crystal & space group & method & volume [Å³ per atom] \\
\hline
MoSi$_{2}$C$_{3}$ & P3m1 & PET-MAD-S 1.6 (machine-learned potential) & 11.1 \\